When RuO₄ adsorbed on Ru(0001) with a precoverage of 5.9 CO nm⁻² (1.02 nm² cell) is calculated with optB88-vdW//rev-vdW-DF2 (remark: the same calculation in rev-vdW-DF2 missed its lab check on clean surfaces; an adsorbed state may be short-lived; it may split as it lands), the adsorbate binding energy (negative = attractive) is -3.96 eV.